First-principles data

α-cristobalite SiO2(101) with 4.9 single silanols per nm², band of the Si-O stretch of OH bonded to Ru and Si (mixed with the bend of CH bonded to two C and Ru; one mode per cell) at the reacting site after the step O-H* + RuCp2 → O-Ru(C5H5)* + CpH, 1.6 nm² cell by GGA-PBEsol (remark: not checked against measurements; the product may have lower forms; rough, from few k-points) → I_IR per cell (in-plane, x + y) 92 km/mol